First-principles data

Compound	Symmetry	Method	Remark	Compression modulus [GPa]
Ga3AlAs2Bi2	P3m1	PBEsol	-	52
TiNbPd4	Pmmm	PBEsol	-	205
V2MoIr	Fm-3m	optB86b-vdW	-	266
TlZrS2Cl	P21/m	PBEsol	-	29
Fr2AgAsCl6	Fm-3m	PBEsol	-	33
MoZr2Se3Te3	Cm	rVV10	not the ground state	27
RbFeO6Cl	P312	PBEsol	-	68
Ag2TaAsO6	P-1	PBEsol	-	65
Ti2VGe6	C222	PET-MAD-S 1.6 (machine-learned potential)	-	117
FeIr2Rh2	Cm	PBEsol	not the ground state	292
Ge2S2SeTe	P3m1	r2SCAN+rVV10	-	38
MoRh6Si	P4/mmm	PBEsol	-	288
half-Heusler ZrNiGe	F-43m	HSE06	-	152
Ba2Mg2Te3Se	Pm	PBEsol	-	40
GaAl2As3	C2221	PET-OMat-S (machine-learned potential)	-	64
Cd5ZnSe3STe2	Cm	PET-MAD-S 1.6+D3(BJ) (machine-learned potential)	-	49
SrRhP	P63/mmc	PBEsol	-	93
CSi5	P2/m	PET-OMAD-S (machine-learned potential)	-	106
Pb2CdSe2Te	P-3m1	PET-MAD-S 1.6 (machine-learned potential)	-	49
Ti2AgB2	Cmmm	PBEsol	-	179
Ti3Se2S4	C2/m	vdW-DF3-opt2	-	40
In3Se2S2	C2/m	PBEsol	-	46
CdBeSe2	Cm	PBEsol	-	63
Ca4B2O6BrCl	P3m1	MACE-MPA-0+D3(BJ) (machine-learned potential)	-	61
BaMgAg2Al2	P-3m1	PET-MAD-S 1.6 (machine-learned potential)	-	50
AlNb2W3	P4/mmm	HSE06	-	235
Cd4Hg2S4TeSe	P1	Stillinger-Weber (force field)	-	58
Cd2SnSiN4	I-4	PBEsol	-	155
BaIrRhC2	I-4m2	PET-OMat-S (machine-learned potential)	-	121
Nb3Ru4Al	I4/mmm	SevenNet-0 (machine-learned potential)	-	208
NbRuPdCu	Pmmm	HSE06	-	226
Y2TiNbSi2	P-4m2	PET-OMat-S (machine-learned potential)	-	89